Simulation summary

formula & symmetry & method & remark & result \\
\hline
Al2Se3S2 & Cm & PET-OMAD-S (machine-learned potential) & without LO-TO splitting & top zone-centre optical mode 457 1/cm \\
TaMnIrNi & Pmmm & PET-OMat-S (machine-learned potential) & - & incompressibility 193 GPa \\
VSnSe2Te2 & P2/m & PBEsol+SOC & not the ground state & density of states within about 0.2 eV of the Fermi energy 0.724 states/eV per atom; maximum atom-resolved spin moment 1.051 μB; largest orbital moment magnitude on any atom 0.037 μB \\
ScCr2Ge2 & I4/mmm & DFT-PBEsol & - & lowest q = 0 optical phonon frequency ν_opt (minus sign if imaginary) 43.52 1/cm \\